Calculated properties

NiAs-type AuSn, Pd_Au, substituted fraction x = 1/16 by PBEsol → DOS within ~0.4 eV of EF 0.339 states/eV per atom
Co2Al5 (P63/mmc), Ti substituting for Al (next to 6 Al and 6 Co), 1 in 20 by HSE06 → DOS within ~0.4 eV of EF 0.186 states/eV per atom